| Crystal | Space group | Method | Result |
|---|---|---|---|
| Na5V3F14 | Cccm, #66 | r²SCAN+U shifted to the HSE06 gap | long-wavelength refractive index 1.46; electronic dielectric constant 2.12; 589 nm refractive index 1.47; static electronic birefringence 0.019; optical birefringence at 589 nm 0.018; reciprocal dispersive power 53 |
| Sr2PtGeN | P2_1/m, #11 | r2SCAN | size of the N NMR quadrupolar coupling C_Q 1.12 MHz; highest ν_NQR(N) 0.910 MHz |